First-principles data

Calculations on an ordered monolayer of C6H6O (R-OH → RO* + H*, R = phenyl, H* on a surface anion) on bare w-ZnO(101̄0) (packing density 3.98 molecules/nm², 2 per supercell) with rev-vdW-DF2 (remark: this kind of calculation missed its lab check) yield a height of the monolayer's topmost atom above that of the uncoated surface, excluding hydrogen atoms of 4.4 angstrom.

With rev-vdW-DF2, we obtain for an ordered monolayer of the thiol C2H6S (R-SH → RS* + ½ H2, R = ethyl) on bare Ir(111) (5.24 molecules per nm², 1 per cell) (remark: this kind of calculation missed its lab check) a height of the monolayer's topmost atom above that of the uncoated surface, excluding hydrogen atoms of 4.6 angstrom.

With rev-vdW-DF2, we obtain for an ordered monolayer of the sulfonic acid C12H26O3S (R-SO3H → RSO3* + H*, R = dodecyl, H* on a surface anion) on bare tetragonal SrTiO3(001), TiO2-ended (packing density 4.95 molecules/nm², 3 per supercell) (remark: this kind of calculation missed its lab check) a height of the monolayer's topmost atom above that of the uncoated surface, excluding hydrogen atoms of 16.3 angstrom.

With rev-vdW-DF2, we obtain for an ordered monolayer of the thiol C11H24OS (R-SH → RS* + ½ H2, R = 11-hydroxyundecyl) on adsorbate-free Ni(111) surface (packing density 5.5 molecules/nm², 2 per supercell) (remark: this kind of calculation missed its lab check) a height of the monolayer's topmost atom above that of the uncoated surface, excluding hydrogen atoms of 15.8 angstrom.

Calculations on an ordered monolayer of the carboxylic acid C9H18O2 (R-COOH → RCOO* + ½ H2, R = octyl) on bare Ti(0001) (5.39 molecules per nm², 2 per cell) with rev-vdW-DF2 (remark: this kind of calculation missed its lab check; r2SCAN+rVV10's magnetism here may be an artefact; a carboxylate has bent over, and binds through its carbon too; without spin, though the layer may be magnetic) yield a height of the monolayer's topmost atom above that of the uncoated surface, excluding hydrogen atoms of 10.8 angstrom.

Calculations on an ordered monolayer of the carboxylic acid C7H5F9O2 (R-COOH → RCOO* + ½ H2, R = 1H,1H,2H,2H-perfluorohexyl) on bare TiN(100) (3.74 molecules per nm², 2 per cell) with rev-vdW-DF2 (remark: this kind of calculation missed its lab check) yield a height of the monolayer's topmost atom above that of the uncoated surface, excluding hydrogen atoms of 10.4 angstrom.

Calculations on an ordered monolayer of the sulfonic acid C4H10O3S (R-SO3H → RSO3* + H*, R = butyl, H* on a surface anion) on bare (101̄0) surface of AlN (packing density 2.59 molecules/nm², 2 per supercell) with rev-vdW-DF2 (remark: this kind of calculation missed its lab check) yield a height of the monolayer's topmost atom above that of the uncoated surface, excluding hydrogen atoms of 5.1 angstrom.

With rev-vdW-DF2, we obtain for an ordered monolayer of the carboxylic acid C5H10O2 (R-COOH → RCOO* + ½ H2, R = butyl) on adsorbate-free Cu(110) surface (packing density 5.58 molecules/nm², 1 per supercell) (remark: this kind of calculation missed its lab check) a height of the monolayer's topmost atom above that of the uncoated surface, excluding hydrogen atoms of 6.9 angstrom.

With rev-vdW-DF2, we obtain for an ordered monolayer of the thiol C11H25NS (R-SH → RS* + ½ H2, R = 11-aminoundecyl) on adsorbate-free W(110) surface (packing density 4.72 molecules/nm², 1 per supercell) (remark: this kind of calculation missed its lab check) a height of the monolayer's topmost atom above that of the uncoated surface, excluding hydrogen atoms of 14.6 angstrom.

Calculations on an ordered monolayer of the carboxylic acid C19H38O2 (R-COOH → RCOO* + ½ H2, R = octadecyl) on bare (100) surface of ZrN (packing density 4.77 molecules/nm², 1 per supercell) with rev-vdW-DF2 (remark: this kind of calculation missed its lab check) yield a height of the monolayer's topmost atom above that of the uncoated surface, excluding hydrogen atoms of 22.8 angstrom.

With rev-vdW-DF2, we obtain for an ordered monolayer of the carboxylic acid C12H24O3 (R-COOH → RCOO* + ½ H2, R = 11-hydroxyundecyl) on bare RuAl(110) (5.32 molecules per nm², 2 per cell) (remark: this kind of calculation missed its lab check; r2SCAN+rVV10's magnetism here may be an artefact) a height of the monolayer's topmost atom above that of the uncoated surface, excluding hydrogen atoms of 16.5 angstrom.

With rev-vdW-DF2, we obtain for an ordered monolayer of the amine C4H11N (R-NH2 → RNH2*, R = butyl) on clean β-Ga₂O₃ (010) surface (packing density 2.91 molecules/nm², 2 per supercell) (remark: this kind of calculation missed its lab check; includes a rearrangement of the surface) a height of the monolayer's topmost atom above that of the uncoated surface, excluding hydrogen atoms of 4.0 angstrom.

Calculations on an ordered monolayer of the aminosilane C8H21NSi (O-H* + R-SiMe2(NMe2) → O-SiMe2R* + HNMe2, R = butyl) on hydroxylated monoclinic ZrO₂(1̄11) at a bridging-OH density of 4.5 nm⁻² (packing density 2.25 molecules/nm², 1 per supercell) with rev-vdW-DF2 (remark: this kind of calculation missed its lab check; includes a rearrangement of the surface) yield a height of the monolayer's topmost atom above that of the uncoated surface, excluding hydrogen atoms of 4.0 angstrom.

With rev-vdW-DF2, we obtain for an ordered monolayer of the carboxylic acid C12H22O2 (R-COOH → RCOO* + H*, R = undec-10-enyl, H* on a surface anion) on clean (001) surface of monoclinic HfO₂ (packing density 3.79 molecules/nm², 1 per supercell) (remark: this kind of calculation missed its lab check; includes a rearrangement of the surface) a height of the monolayer's topmost atom above that of the uncoated surface, excluding hydrogen atoms of 11.0 angstrom.

Calculations on an ordered monolayer of the carboxylic acid C11H5F17O2 (R-COOH → RCOO* + ½ H2, R = 1H,1H,2H,2H-perfluorodecyl) on unpassivated θ-TaN(0001), Ta-terminated (packing density 3.36 molecules/nm², 1 per supercell) with rev-vdW-DF2 (remark: this kind of calculation missed its lab check; a carboxylate has bent over, and binds through its carbon too) yield a height of the monolayer's topmost atom above that of the uncoated surface, excluding hydrogen atoms of 13.6 angstrom.

With rev-vdW-DF2, we obtain for an ordered monolayer of the phosphonic acid C11H25O4P (R-PO(OH)2 → RPO3H* + H*, R = 11-hydroxyundecyl, H* on a surface anion) on bare (101̄0) surface of GaN (packing density 2.43 molecules/nm², 2 per supercell) (remark: this kind of calculation missed its lab check; protons moved, so the layer isn't quite the equation's product) a height of the monolayer's topmost atom above that of the uncoated surface, excluding hydrogen atoms of 9.0 angstrom.